DFT results

Experiment gives SrC2 (tetragonal, I4/mmm) a formation enthalpy of -84.5 kJ/mol, or -0.292 eV/atom (298 K). Calculations on strontium dicarbide [R-3m, #166] with r2SCAN yield a ΔH$_f$ of 0.00 eV atom⁻¹. With r2SCAN+rVV10, we obtain for B$_6$S [Pbcm, #57] a ΔH$_f$ of -0.30 eV atom⁻¹. With r2SCAN, we obtain for Li$_3$B$_4$O$_6$N [Cc, #9] a ΔH$_f$ of -2.28 eV atom⁻¹. Calculations on BaMgGeTe4 [I-4] with r2SCAN+rVV10 yield a ΔH$_f$ of -0.91 eV atom⁻¹. Calculations on LaMn$_3$Au$_2$ [P6/mmm, #191] with r2SCAN yield a ΔH$_f$ of -0.41 eV atom⁻¹. Calculations on ZnInHfN$_3$ [Pca2$_1$, #29] with r2SCAN yield a ΔH$_f$ of -0.78 eV atom⁻¹. Calculations on Er$_2$Mn$_3$Al [R-3m, #166] with r2SCAN yield a ΔH$_f$ of -0.26 eV atom⁻¹. Calculations on CoHfSnO$_6$ [P-1, #2] with r2SCAN+U+rVV10 yield a ΔH$_f$ of -2.18 eV atom⁻¹. With r2SCAN+rVV10, we obtain for CrP$_2$N$_5$ [Pbam, #55] a ΔH$_f$ of -0.39 eV atom⁻¹. With r2SCAN, we obtain for Ni$_7$Fe$_{10}$TiO$_{24}$ [C2/m, #12] a ΔH$_f$ of -1.59 eV atom⁻¹. Calculations on CaVO$_3$F [Pnma, #62] with r2SCAN yield a ΔH$_f$ of -3.18 eV atom⁻¹. With HSE06, we obtain for SrV$_3$NSe$_4$ [P2/m, #10] a ΔH$_f$ of -1.37 eV atom⁻¹. With r2SCAN, we obtain for Mn$_6$PtSi [P-6m2, #187] a ΔH$_f$ of -0.29 eV atom⁻¹. Calculations on GeWTe$_3$ [P1, #1] with r2SCAN+rVV10 yield a ΔH$_f$ of -0.07 eV atom⁻¹. Calculations on Sr$_3$Mo$_2$Al$_3$ [P4/nmm, #129] with r2SCAN yield a ΔH$_f$ of 0.02 eV atom⁻¹. Calculations on NaCaFe$_2$Te$_4$ [P2/m, #10] with r2SCAN yield a ΔH$_f$ of -0.60 eV atom⁻¹. With r2SCAN, we obtain for Mn3Ni4Ge [P4/mmm] a ΔH$_f$ of -0.26 eV atom⁻¹. Calculations on HfTi8PbSi2C6 [P3m1] with r2SCAN yield a ΔH$_f$ of -0.87 eV atom⁻¹. Calculations on RhPtInSb [Pmn2$_1$, #31] with r2SCAN+rVV10 yield a ΔH$_f$ of -0.51 eV atom⁻¹. With HSE06, we obtain for Ag$_6$O(SeO$_3$)$_2$ [R-3m, #166] a ΔH$_f$ of -0.34 eV atom⁻¹. Calculations on Be2CON2 [Pnma] with r2SCAN+rVV10 yield a ΔH$_f$ of -1.35 eV atom⁻¹. With r2SCAN, we obtain for Ni$_2$CoS$_6$ [Pnnm, #58] a ΔH$_f$ of -0.41 eV atom⁻¹. With r2SCAN, we obtain for MgW2N4 [R-3m] a ΔH$_f$ of -0.77 eV atom⁻¹. With r2SCAN+rVV10, we obtain for Sc$_3$Si$_4$Bi$_3$ [Pmmn, #59] a ΔH$_f$ of -0.39 eV atom⁻¹. Calculations on AgSbF8 [P-1] with optB86b-vdW yield a ΔH$_f$ of -1.77 eV atom⁻¹. Calculations on W$_3$O$_5$ [Cmcm, #63] with r2SCAN yield a ΔH$_f$ of -1.66 eV atom⁻¹. With r2SCAN, we obtain for Co$_3$WN$_5$ [P3m1, #156] a ΔH$_f$ of -0.03 eV atom⁻¹. With r2SCAN+rVV10, we obtain for YMg$_3$AsP$_2$ [R3m, #160] a ΔH$_f$ of -1.05 eV atom⁻¹. With r2SCAN, we obtain for Sr$_3$SnO$_4$ [R3m, #160] a ΔH$_f$ of -2.59 eV atom⁻¹. Calculations on Ba$_2$Ti$_5$O$_9$ [P4/mmm, #123] with PBEsol yield a ΔH$_f$ of -2.99 eV atom⁻¹. Calculations on (AsF$_3$)(BF$_3$) [R3, #146] with r2SCAN+rVV10 yield a ΔH$_f$ of -2.63 eV atom⁻¹. With r2SCAN+rVV10, we obtain for Y$_2$Cr$_2$S$_5$ [P-1, #2] a ΔH$_f$ of -1.71 eV atom⁻¹.